{"compound": "amorphous oxide with a metal composition of In:Ga:Zn = 1:1:4", "system": "In atom (bonded to 5 O; 3.67 Å from the defect) at an O vacancy (charge +2; the missing O was bonded to 1 In and 3 Zn; nearest metals Zn at 2.4 Å, Zn at 2.4 Å, Zn at 2.4 Å, In at 2.6 Å and Zn at 3.1 Å)", "method": "LAK on r²SCAN geometries", "remark": "such values missed their lab check, which had only other elements; a learned potential made the glass; includes a lasting rearrangement of the glass", "quadrupole coupling C_Q of ¹¹⁵In [MHz]": 197}
{"compound": "amorphous InGaZnO4 cooled from the melt at 3 K/ps", "system": "In atom (bonded to 5 O at 2.09 to 2.19 Å), defect-free, melt-quenched sample 8", "method": "DFT-r2SCAN", "remark": "such values missed their lab check, which had only other elements; a learned potential made the glass; the sign means little, as η is near 1", "quadrupole coupling C_Q of ¹¹⁵In [MHz]": 159, "field-gradient asymmetry η": 0.90}
{"compound": "amorphous oxide with a metal composition of In:Ga:Zn = 1:1:2", "system": "In atom (bonded to 5 O at 2.06 to 2.22 Å), defect-free, melt-quenched sample 4", "method": "LAK on r²SCAN geometries", "remark": "such values missed their lab check, which had only other elements; a learned potential made the glass", "quadrupole coupling C_Q of ¹¹⁵In [MHz]": -265}
{"compound": "amorphous-phase In2O3", "system": "In atom (bonded to 6 O; 3.94 Å from the defect) at an O vacancy holding one H (charge -1; as H on metal; the missing O was bonded to 3 In; nearest metals In at 2.1 Å, In at 2.4 Å, In at 2.5 Å, In at 3.2 Å and In at 3.6 Å)", "method": "HSE06 on r²SCAN geometries", "remark": "such values missed their lab check, which had only other elements; a learned potential made the glass; it may ionize in a larger cell; metals trap two of the electrons, and in HSE06 such forms are almost never as stable as charge +1; includes a lasting rearrangement of the glass; the sign means little, as η is near 1", "quadrupole coupling C_Q of ¹¹⁵In [MHz]": -169}
{"compound": "amorphous In-Ga-Zn oxide (In:Ga:Zn = 10:1:1)", "system": "In atom (bonded to 6 O; 3.80 Å from the defect) at interstitial H (charge -1; as a hydroxyl; nearest metals In at 2.4 Å, In at 2.5 Å, In at 2.6 Å, In at 2.9 Å and In at 3.1 Å)", "method": "LAK on r²SCAN geometries", "remark": "such values missed their lab check, which had only other elements; a learned potential made the glass; it may ionize in a larger cell; metals trap two of the electrons, and in HSE06 such forms are almost never as stable as charge +1", "quadrupole coupling C_Q of ¹¹⁵In [MHz]": -345}
{"compound": "amorphous oxide with a metal composition of In:Ga:Zn = 5:1:3", "system": "In atom (bonded to 6 O; 2.79 Å from the defect) at interstitial H (charge +1; as a hydroxyl; nearest metals Zn at 2.6 Å, In at 2.8 Å, Zn at 2.8 Å, In at 2.9 Å and Ga at 3.0 Å)", "method": "LAK on r²SCAN geometries", "remark": "such values missed their lab check, which had only other elements; a learned potential made the glass; includes a lasting rearrangement of the glass", "quadrupole coupling C_Q of ¹¹⁵In [MHz]": 246}
{"compound": "amorphous In-Zn-O with In:Zn = 1:3", "system": "In atom (bonded to 4 O and 1 H; to 5 O without the defect; 1.90 Å from the defect) at an O vacancy holding one H (charge +1; as H on metal; the missing O was bonded to 1 In and 3 Zn; nearest metals In at 1.9 Å, Zn at 2.0 Å, Zn at 2.0 Å, Zn at 2.3 Å and Zn at 3.4 Å)", "method": "LAK on r²SCAN geometries", "remark": "such values missed their lab check, which had only other elements; a learned potential made the glass; includes a lasting rearrangement of the glass", "quadrupole coupling C_Q of ¹¹⁵In [MHz]": 67}
{"compound": "amorphous In-Ga oxide (In:Ga = 1:1)", "system": "In atom (bonded to 6 O at 2.10 to 2.47 Å), defect-free, quenched sample 1", "method": "r²SCAN with semicore states", "remark": "such values missed their lab check, which had only other elements; a learned potential made the glass; the sign means little, as η is near 1", "quadrupole coupling C_Q of ¹¹⁵In [MHz]": 169}
{"compound": "amorphous oxide with a metal composition of In:Ga:Zn = 3:1:2", "system": "In atom (bonded to 6 O at 2.08 to 2.60 Å), defect-free, melt-quenched sample 4", "method": "r²SCAN with semicore states", "remark": "such values missed their lab check, which had only other elements; a learned potential made the glass", "quadrupole coupling C_Q of ¹¹⁵In [MHz]": 232}
{"compound": "amorphous oxide with a metal composition of In:Ga:Zn = 4:1:1", "system": "In atom (bonded to 5 O; 3.99 Å from the defect) at an O vacancy (charge +2; the missing O was bonded to 1 In, 1 Ga and 2 Zn; nearest metals In at 2.3 Å, Zn at 2.4 Å, Zn at 2.5 Å, Ga at 3.1 Å and Zn at 3.2 Å)", "method": "LAK on r²SCAN geometries", "remark": "such values missed their lab check, which had only other elements; a learned potential made the glass; includes a lasting rearrangement of the glass", "quadrupole coupling C_Q of ¹¹⁵In [MHz]": -255}
{"compound": "amorphous oxide with a metal composition of In:Ga:Zn = 2:2:1", "system": "In atom (bonded to 5 O at 2.06 to 2.21 Å), defect-free, melt-quenched sample 1", "method": "HSE06 on r²SCAN geometries", "remark": "such values missed their lab check, which had only other elements; a learned potential made the glass", "quadrupole coupling C_Q of ¹¹⁵In [MHz]": -227}
{"compound": "amorphous oxide with a metal composition of In:Ga:Zn = 2:1:1", "system": "In atom (bonded to 4 O at 2.01 to 2.12 Å), defect-free, melt-quenched sample 7", "method": "DFT-r2SCAN", "remark": "such values missed their lab check, which had only other elements; a learned potential made the glass", "quadrupole coupling C_Q of ¹¹⁵In [MHz]": -260, "field-gradient asymmetry η": 0.87}
{"compound": "amorphous In-Zn oxide (In:Zn = 5:1)", "system": "In atom (neighbours O at 2.10, 2.10, 2.15 and 2.19 Å; H at 1.87 Å; nearest metal Zn at 2.92 Å; 1.87 Å from the defect) at interstitial H (charge -1; as H on metal; nearest metals In at 1.9 Å, In at 2.0 Å, In at 2.2 Å, In at 3.2 Å and Zn at 3.3 Å)", "method": "DFT-r2SCAN", "remark": "such values missed their lab check, which had only other elements; a learned potential made the glass; usually not the lowest form at this charge; the sign means little, as η is near 1", "quadrupole coupling C_Q of ¹¹⁵In [MHz]": 170, "field-gradient asymmetry η": 0.95}
{"compound": "amorphous In-Zn oxide (In:Zn = 2:1)", "system": "In atom (bonded to 4 O at 2.06 to 2.16 Å), defect-free, quenched sample 1", "method": "HSE06 on r²SCAN geometries", "remark": "such values missed their lab check, which had only other elements; a learned potential made the glass", "quadrupole coupling C_Q of ¹¹⁵In [MHz]": -368}
{"compound": "amorphous In-Ga-O with In:Ga = 3:1", "system": "In atom (bonded to 6 O; to 7 O without the defect; 3.61 Å from the defect) at an O vacancy holding one H (charge -1; as H on metal; the missing O was bonded to 1 In and 2 Ga; nearest metals Ga at 1.8 Å, In at 2.0 Å, Ga at 2.7 Å, Ga at 3.0 Å and Ga at 3.5 Å)", "method": "HSE06 on r²SCAN geometries", "remark": "such values missed their lab check, which had only other elements; a learned potential made the glass; it may ionize in a larger cell; metals trap two of the electrons, and in HSE06 such forms are almost never as stable as charge +1", "quadrupole coupling C_Q of ¹¹⁵In [MHz]": -122}
{"compound": "amorphous In-Ga-O with In:Ga = 1:2", "system": "In atom (bonded to 6 O; 2.95 Å from the defect) at interstitial H (charge +1; as a hydroxyl; nearest metals Ga at 2.4 Å, Ga at 2.5 Å, In at 2.6 Å, In at 2.9 Å and In at 3.1 Å)", "method": "HSE06 on r²SCAN geometries", "remark": "such values missed their lab check, which had only other elements; a learned potential made the glass", "quadrupole coupling C_Q of ¹¹⁵In [MHz]": -141}
{"compound": "amorphous oxide with a metal composition of In:Ga:Zn = 4:2:3", "system": "In atom (bonded to 5 O; to 6 O without the defect; 2.27 Å from the defect) at an O vacancy (charge +2; the missing O was bonded to 2 In, 1 Ga and 1 Zn; nearest metals Zn at 2.0 Å, In at 2.3 Å, In at 2.4 Å, Ga at 2.5 Å and Ga at 2.7 Å)", "method": "DFT-r2SCAN", "remark": "such values missed their lab check, which had only other elements; a learned potential made the glass", "quadrupole coupling C_Q of ¹¹⁵In [MHz]": 362, "field-gradient asymmetry η": 0.36}
{"compound": "amorphous oxide with a metal composition of In:Ga:Zn = 1:4:1", "system": "In atom (bonded to 6 O at 2.10 to 2.31 Å), defect-free, melt-quenched sample 2", "method": "DFT-r2SCAN", "remark": "such values missed their lab check, which had only other elements; a learned potential made the glass; the sign means little, as η is near 1", "quadrupole coupling C_Q of ¹¹⁵In [MHz]": 190, "field-gradient asymmetry η": 0.95}
{"compound": "amorphous In-Ga-Zn oxide (In:Ga:Zn = 1:3:2)", "system": "In atom (bonded to 6 O at 2.04 to 2.62 Å), defect-free, quenched sample 5", "method": "DFT-r2SCAN", "remark": "such values missed their lab check, which had only other elements; a learned potential made the glass", "quadrupole coupling C_Q of ¹¹⁵In [MHz]": -228, "field-gradient asymmetry η": 0.78}
{"compound": "amorphous In-Zn-O with In:Zn = 1:1", "system": "In atom (bonded to 6 O; 3.63 Å from the defect) at interstitial H (charge -1; as H on metal; nearest metals Zn at 1.6 Å, Zn at 1.8 Å, In at 2.6 Å, In at 2.8 Å and Zn at 3.2 Å)", "method": "LAK on r²SCAN geometries", "remark": "such values missed their lab check, which had only other elements; a learned potential made the glass; usually not the lowest form at this charge; includes a lasting rearrangement of the glass", "quadrupole coupling C_Q of ¹¹⁵In [MHz]": 224}
{"compound": "amorphous oxide with a metal composition of In:Ga:Zn = 2:1:3", "system": "In atom (bonded to 5 O and 1 H; to 6 O without the defect; 2.25 Å from the defect) at an O vacancy holding two H (charge +2; as one H on metal and a hydroxyl; the missing O was bonded to 1 In and 2 Zn; nearest metals Zn at 1.9 Å, In at 2.2 Å, Zn at 2.4 Å, In at 3.1 Å and Zn at 3.6 Å)", "method": "DFT-r2SCAN", "remark": "such values missed their lab check, which had only other elements; a learned potential made the glass", "quadrupole coupling C_Q of ¹¹⁵In [MHz]": -304, "field-gradient asymmetry η": 0.64}
{"compound": "amorphous In-Zn-O with In:Zn = 1:5", "system": "In atom (bonded to 5 O at 2.12 to 2.24 Å), defect-free, melt-quenched sample 1", "method": "DFT-r2SCAN", "remark": "such values missed their lab check, which had only other elements; a learned potential made the glass", "quadrupole coupling C_Q of ¹¹⁵In [MHz]": -154, "field-gradient asymmetry η": 0.22}
{"compound": "amorphous oxide with a metal composition of In:Ga:Zn = 3:2:1", "system": "In atom (bonded to 6 O; 3.79 Å from the defect) at an O vacancy (charge 0; the missing O was bonded to 2 In and 1 Zn; nearest metals In at 1.6 Å, In at 2.3 Å, Ga at 2.8 Å, Zn at 2.9 Å and Ga at 3.4 Å)", "method": "DFT-r2SCAN", "remark": "such values missed their lab check, which had only other elements; a learned potential made the glass", "quadrupole coupling C_Q of ¹¹⁵In [MHz]": -203, "field-gradient asymmetry η": 0.54}